Computed values

Mg2SSe in I-42d, -1% biaxial strain in the (001) plane; DFT (r2SCAN); ε⊥ (normal to the (001) plane): 1.358 %
lead cadmium tin antimonide PbCdSn2Sb4 in I-4, tetragonal, under biaxial strain of -0.8% in the (001) plane; DFT (r2SCAN); ε⊥ (normal to the (001) plane): 1.249 %
Ruddlesden-Popper Ba2SnO4 in I4/mmm, -1.6% biaxial strain in the (001) plane; DFT (r2SCAN); ε⊥ (normal to the (001) plane): 1.213 %
magnesium cadmium sulfide MgCdS2 in P-4m2, tetragonal, under biaxial strain of -1.2% in the (001) plane; DFT (r2SCAN); ε⊥ (normal to the (001) plane): 1.738 %